Simulation summary

| formula | space group | case | functional | remark | result |
|---|---|---|---|---|---|
| amorphous In-Zn-O with In:Zn = 1:5 | - | Zn atom (bonded to 4 O; 3.72 Å from the defect) at an O vacancy (charge 0; the missing O was bonded to 1 In and 3 Zn; nearest metals Zn at 1.7 Å, In at 1.8 Å, Zn at 2.1 Å, Zn at 2.2 Å and Zn at 3.2 Å) | LAK on r2SCAN geometries | such values missed their lab check; a learned potential made the glass; includes a lasting rearrangement of the glass | ⁶⁷Zn C_Q 21.1 MHz |
| an O vacancy with added 2 H near the interface of SiO2 on Si(001) (model 3) | - | 0.3 Å into the Si from interface 1 | DFT-HSE06 | one site in one model | net spin magnetic moment in charge state +1 1 μ_B; largest atomic Hirshfeld spin population, on Si, charge state +1 0.41 μ_B |
| α-cristobalite SiO2(101) with 4.9 single silanols per nm² | - | band of the O-H stretch of weakly hydrogen-bonded OH bonded to Si (the lower in wavenumber of 2 such; 2 modes per cell) at the reacting site before the step O-H* + SiMe2(NMe2)2 → O-SiMe(NMe2)2* + CH4, 1.6 nm² cell | DFT-PBEsol | not checked against measurements; rough, from few k-points | infrared band strength per cell, summed over the two in-plane axes 1100 km/mol |
| a regular Ge-Ge bond near the interface of GeO2 on Ge(001) (model 2) | - | 0.0 Å into the Ge from interface 1, total charge 0, reaction: Ge-Ge + HF → Ge-F + H-Ge | r2SCAN+rVV10 | one path at one site in one model; may include a change elsewhere in the stack; the products have a lower arrangement; not checked against measurements | energy change from the isolated neutral site and gaseous HF to the final state 0.18 eV |
| amorphous In-Ga-Zn oxide (In:Ga:Zn = 1:1:4) | - | In atom (bonded to 5 O; 3.76 Å from the defect) at an O vacancy with one H 3.4 Å away (charge -1; as H on metal; the missing O was bonded to 1 Ga and 2 Zn; the metals nearest to the vacant site are Zn at 1.6 Å, Zn at 1.7 Å, Zn at 2.1 Å, Zn at 2.2 Å and Zn at 3.3 Å) | DFT-r2SCAN | such values missed their lab check, which had only other elements; a learned potential made the glass; it may ionize in a larger cell; metals trap two of the electrons, and in HSE06 such forms are almost never as stable as charge +1; includes a lasting rearrangement of the glass; the sign means little, as η is near 1 | C_Q (e²qQ/h) of ¹¹⁵In -116 MHz; asymmetry parameter η of the electric field gradient tensor 0.90 |
| reaction Ni(tmeda)* → Ni* + tmeda* on Al-terminated NiAl(100) | - | tmeda: tetramethylethylenediamine | harmonic transition-state theory on RPBE//rev-vdW-DF2 | - | 200 °C forward rate constant, log10(k/s⁻¹) 7.1; 300 °C forward rate constant, log10(k/s⁻¹) 8.2; 400 °C forward rate constant, log10(k/s⁻¹) 9.1; log10 of the backward rate constant in site⁻¹ s⁻¹ at 300 °C and unit coverages 10.6 |
| β-ZrF4(100) with one added ZrF4 unit | - | reaction Zr(tfac)2* + 2 F* → ZrF2(tfac)2(g) (tfac = trifluoroacetylacetonate) at the added Zr atom (originally bonded to 6 F), 1.54 nm² cell | r2SCAN+rVV10 | not checked against measurements | desorption energy of the volatile etch product 2.78 eV |
| hexagonal La2O3 | P-3m1 | Si on La's site, charge 0, spin 1/2, about Cs symmetry, nucleus: La with 7 O at 2.35 to 2.74 Å, 8.64 Å from the atom with the most spin | r2SCAN on HSE06 geometries | this charge is never the stable one; probably depends on the cell's size | atomic spin population (Voronoi partitioning) 0.004 electrons |
| zinc-blende cadmium telluride | - | arsenic-phosphorus pair (As(Te)–P(Te)), charge +2, C1 symmetry, local vibrational mode: the highest of 5 found about its light atoms, mainly a stretch of As-P | DFT-r2SCAN | the defect has a further local mode, which wasn't calculated | fraction of the mode's kinetic energy localized on the defect's P atom 0.72; modal KE fraction (As neighbour, 2.33 Å from defect P) 0.27; vibration angle of the defect's P atom from a ⟨111⟩ direction 18 degrees |
| Mo3Si | Pm-3n | free-standing 0.78 nm diameter [100] nanowire, 16 atoms per repeat, as Mo12Si4 | RPBE on rescaled r2SCAN geometries | this method missed its lab check on elements' work functions | work function 4.21 eV |
| Si(110), with one H on each top Si atom | - | etch step (*Si)(*SiH)SiF2 + HF(g) + NH3(g) → (*Si)SiF3 + *SiH2 + NH3(g) (HF breaking the Si-Si chain bond, with NH3 as the proton's relay; once the site has reacted with 1 HF), 1.25 nm² cell | rev-vdW-DF2//r2SCAN+rVV10 | r2SCAN+rVV10 missed its lab check on barriers | forward barrier from the adsorbed state 0.87 eV |
| H at V_O in a-InGaSnZnO (In:Ga:Sn:Zn = 2:1:1:2 at.) | - | - | HSE06 (relaxed in HSE06) | a learned potential made the glass; not checked against measurements; in r2SCAN it would probably ionise first at some sites | site-to-site standard deviation of the minimum single-hop barrier from metal-bound H to a hydroxyl, q = +1 0.30 eV |
| Si–N bond cleavage by aqueous HF2⁻ in the silicon nitride cluster model Si(OH)3-NHSiH3 | - | 1 M etchant, 6 more waters treated explicitly, associative channel | LC-ωPBE-D3(BJ)/SMD//B3LYP-D4 | this method missed its lab check | reactant-complex free energy at 25 °C, referenced to the free reactants 14.7 kJ/mol; activation free energy from the separated reactants to the first transition state (Si–F bond formation) at 25 °C 54.7 kJ/mol; Gibbs free energy of the intermediate (adduct) relative to the separated reactants at 25 °C 2.1 kJ/mol; ΔG of TS2 vs. separated reactants (Si–N cleavage, 25 °C) 9.0 kJ/mol; G(product complex) − G(separated reactants) at 25 °C -20.8 kJ/mol |
| ZnEt2 adsorbed on hydroxylated monoclinic ZrO2(-111), with 2.3 terminal OH, 2.3 bridging OH and 2.3 H2O per nm² | - | molecular adsorbate, areal density 0.75 nm⁻² | r2SCAN+rVV10 | - | adsorbate net charge from Bader analysis 0.01 e; vacuum level shift ΔE_vac due to adsorption -0.06 eV |
| molybdenite (molybdenum disulphide) | P6_3/mmc | sulfur-site chlorine, spin magnetic moments of 0 and 1 μB in charge states +1 and 0, respectively | DFT-r2SCAN | - | mass-weighted displacement ΔQ between charge states +1 and 0 1.55 amu^½ Å; peak atomic displacement for the +1/0 charge-state pair 0.16 Å |
| Fe adatom on free-standing 1H-MoSe2 monolayer with a MoSe_6 vacancy, one Mo removed with all six nearest Se | - | - | r2SCAN+rVV10 | not checked against measurements; the empty opening is metastable; a trap on the path costs more to leave; assumes that the spin changes freely; leaving the opening costs more | cross-layer diffusion barrier starting at the landing site 0.11 eV |
| gaseous ZrCpF3 | - | name: (cyclopentadienyl)trifluorozirconium | binary-encounter-Bethe (BEB) theory on G0W0 levels//ωB97X-D3(BJ) | not checked against measurements | total cross section for ionization by electron impact at 70 eV 17.8 Å²; total cross section for ionization by electron impact at 100 eV 18.1 Å²; total cross section for ionization by electron impact at 200 eV 15.3 Å²; total cross section for ionization by electron impact at 500 eV 9.47 Å²; total cross section for ionization by electron impact at 1000 eV 5.87 Å² |
| bare Ta(110) | - | ordered monolayer of the amine C12H27N (R-NH2 → RNH2*, R = dodecyl), 5.21 molecules per nm², 2 per cell | optB88-vdW on rev-vdW-DF2 geometries | this kind of calculation missed its lab check; such changes were mostly too negative; noisy by about 0.05 eV | WF shift vs. uncoated substrate -3.04 eV |
| Y atom inserted into amorphous Ta36Si14N50 | - | atom relaxed after insertion at the largest voids, unweighted mean over sites | RPBE on r2SCAN geometries | the same calculation in r2SCAN missed its lab check; a learned potential made the glass; the glass settled further at some sites; other atoms move most in some hops; an estimate, as the glass settled further at some sites; single hops understate the barrier to diffusion | solution energy at the easiest hop's saddle against bulk Y 0.75 eV |
| Mo (molybdenum) | Im-3m | (100) cleavage through a layer of substitutional Te on Mo sites, tellurium sheet concentration 2.52/nm², equivalent to 1 in every 4 primitive planar cells, neutral supercell, split at an interlayer distance of 1.58 Å and then relaxed, Te on the exposed face | DFT-r2SCAN | r2SCAN probably overstates the clean faces' magnetism | E_vac − EF (of the face with Te) 3.47 eV |
| substitutional hydrogen on an oxygen site, H_O, in amorphous indium tin zinc oxide (In:Sn:Zn = 4:1:1) | - | +1 charge state, H–Zn and H–In bond lengths 1.77 and 1.84 Å, shortest H···O distance 2.85 Å | DFT-r2SCAN | a learned potential made the glass; this method's wavenumbers just missed their lab check | highest harmonic wavenumber of H 1490 cm-1; Bader charge of H -0.40 e |
| aqueous-phase rupture of the Si–O linkage in Si(OSiH3)2(OH)-OH, a cluster mimicking SiO2, by HF2⁻ in the presence of NH4⁺ | - | associative route in 1 M pre-associated etchant with 3 extra explicit solvent waters | ωB97M-V/SMD//B3LYP-D4 | this method missed its lab check | gas-phase ΔEel part of the activation Gibbs energy at 25 °C -12.1 kJ/mol; contribution of implicit solvation to the free energy of activation at 25 °C 5.1 kJ/mol; ZPE contribution to ΔG‡ at 25 °C 7.2 kJ/mol; thermal enthalpy correction to ΔG‡ (excluding ZPE) at 25 °C -2.6 kJ/mol; −TΔS‡ at 25 °C 60.5 kJ/mol |
| first transition state in the aqueous cleavage of the Ge-Ge bond of Ge(GeH3)(OH)2-GeH3 (a cluster model of germanium) by HF | - | 2 further explicit waters, etchant at 1 mol/L, direct path with no adduct; at this point: Ge-F forms, Ge-Ge breaks and 2 H transfers | B3LYP-D4/C-PCM | - | Ge-Ge bond distance (bond to the leaving group) 3.768 Å; imaginary-mode frequency νi (magnitude) 42 cm-1; Ge···F distance for the bond being formed 1.801 Å; ∠(forming bond, bond to LG) 159 degrees |
| amorphous In-Ga-Zn-O (In:Ga:Zn = 1:3:2) | - | Zn atom (bonded to 4 O; to 5 O without the defect; 2.35 Å from the defect) at an O vacancy (charge +2; the missing O was bonded to 3 Ga and 1 Zn; nearest metals Ga at 2.1 Å, Ga at 2.3 Å, Ga at 2.3 Å, Zn at 2.4 Å and Ga at 3.0 Å) | DFT-r2SCAN | such values missed their lab check; a learned potential made the glass | ⁶⁷Zn C_Q 18.8 MHz; asymmetry parameter η of the electric field gradient tensor 0.72 |
| second transition-state structure for breaking the Si-O bond between Si(OSiH3)(OH)2 and OSiH3 in a SiO2 cluster model through acid hydrolysis by H3O⁺ in aqueous solution | - | 1 further explicit water, etchant at 1 mol/L, associative path; at this point: Si-O breaks and H transfer | B3LYP-D4/C-PCM | - | silicon–oxygen separation along the bond to the leaving group 2.263 Å; imaginary-mode frequency νi (magnitude) 139 cm-1 |
| amorphous In-Zn oxide (In:Zn = 1:1) | - | Zn atom (bonded to 4 O; 3.59 Å from the defect) at an O vacancy (charge +2; the missing O was bonded to 1 In and 2 Zn; nearest metals Zn at 2.0 Å, Zn at 2.1 Å, In at 2.2 Å, Zn at 3.4 Å and Zn at 3.6 Å) | LAK on r2SCAN geometries | such values missed their lab check; a learned potential made the glass | ⁶⁷Zn C_Q -18.9 MHz |
| Ni2Al3 | P-3m1 | Ni2Al3-type (D5₁₃), relaxed shear on (10-11) along [-12-10] | DFT-r2SCAN | the indices depend on the axes' setting, which may be turned 180° about c from the usual one | interatomic distance of the most elongated Ni-Al neighbor pair at 0% applied shear strain 2.517 Å; interatomic distance of the most elongated Ni-Al neighbor pair at 1.4% applied shear strain 2.532 Å; interatomic distance of the most elongated Ni-Al neighbor pair at 3.5% applied shear strain 2.556 Å; interatomic distance of the most elongated Ni-Al neighbor pair at 7% applied shear strain 2.600 Å; interatomic distance of the most elongated Ni-Al neighbor pair at 10.5% applied shear strain 2.648 Å; interatomic distance of the most elongated Ni-Al neighbor pair at 14% applied shear strain 2.703 Å |
| near-interfacial nitrogen vacancy in the Si3N4/Si(001) system | - | 0.5 Å into the Si from interface 2, at a site bonded to 3 Si, Fermi level at the VBM of Si, against N2 molecules | HISS | one site in one model; the carrier is trapped on other atoms nearby; its rebonding leaves an atom further out short of a bond; not checked against measurements | formation energy, charge state 0 3.79 eV |
| a-InGaZnO4 (cooling rate 3 K/ps) | - | random atom, without defects | LAK ΔSCF on r2SCAN geometries | not checked against measurements; a learned potential made the glass | mean Ga 2p binding energy of 16 sites minus that of all Ga atoms in the defect-free film -0.07 eV; XPS binding-energy shift of Ga 2p from the gallium average in the defect-free film (lowest value among 16 sites) -0.54 eV; Ga 2p core-level binding energy shift relative to the Ga average in the defect-free film (maximum over 16 sites) 0.41 eV; site-to-site variation (1σ) in the Ga 2p core-level shift across 16 sites 0.25 eV; mean Ga 2p core-level binding-energy shift over the 13 sites bonded to 4 O (relative to the Ga mean in the defect-free film) -0.11 eV |
| oxygen interstitial near the heterointerface of an amorphous HfO2 film on amorphous In2O3 | - | 1.1 Å into the amorphous In2O3 from interface 2, bonded to 2 In + 1 O at charge +2, bonded to 1 Hf + 3 In at charge -2, Fermi level at the VBM of amorphous In2O3, against O2 molecules | DFT-HSE06 | one site in one model; includes a wider rearrangement of the stack; the defect moves or rebonds away from this site; not converged with the cell's size; its depth differs with its charge; not checked against measurements | formation energy, charge state +2 -2.39 eV |
| ordered AlSb0.75As0.25 | P-43m | aluminum-site ruthenium, ordered alloy | r2SCAN+rVV10 | - | closest ruthenium–arsenic distance, charge state +1 2.41 Å; Ru off-site displacement, q = +1 0.09 Å; closest ruthenium–arsenic distance, charge state 0 2.44 Å; Ru off-site displacement, q = 0 0.15 Å |
| amorphous In-Ga-Zn-O (In:Ga:Zn = 2:1:1) | - | O atom (neighbours Ga at 1.92 Å (which has 4 O), Zn at 2.13 Å (4 O), Zn at 2.13 Å (4 O), In at 2.28 Å (4 O); 4.52 Å from the defect) at an O vacancy (charge +1; the missing O was bonded to 2 In, 1 Ga and 1 Zn; nearest metals Ga at 2.2 Å, Zn at 2.2 Å, In at 2.4 Å, In at 2.7 Å and In at 3.2 Å) | DFT-r2SCAN | a learned potential made the glass; this form is never the stable one in HSE06 | s-projected atomic spin population (PAW sphere) 0.007 electrons; p-orbital spin population in the atom's PAW sphere 0.043 electrons |